DFT results

1. monoclinic AgBi6S9 [C2/m]: r2SCAN+rVV10 transport spin polarisation Pt (negative for minority spin) 0.0 %, Fermi velocity (RMS average) 4.70 10⁵ m/s, minimum directional plasma frequency 0.59 eV, resistivity–MFP product 47.1 10⁻¹⁶ Ω m², resistivity × electron MFP, best axis 28.2 10⁻¹⁶ Ω m², ρλ figure of merit along the least favorable axis 405.0 10⁻¹⁶ Ω m²
2. hexagonal LuCd2 [P6/mmm]: PBEsol ρph(300 K) along the most conductive axis 12.67 μΩ cm, maximum-to-minimum directional resistivity ratio 1.39, ρph(77 K) from Ziman's resistivity formula 3.44 μΩ cm, temperature coefficient of resistivity (TCR) due to electron-phonon scattering at 300 K 0.34 % per K, electron mean free time in the Drude model at 300 K 8.9 fs, plasma frequency (PBEsol) 5.94 eV